First-principles data

WC gives ordered Cd$_2$Se$_{0.5}$S$_{0.5}$Po [I-4, #82] (remark: doubtful: it includes the strain energy of another functional's geometry) an excess enthalpy over a mechanical mixture of I-42d Cd$_2$SPo and I-42d Cd$_2$SePo of 0.554 meV atom⁻¹.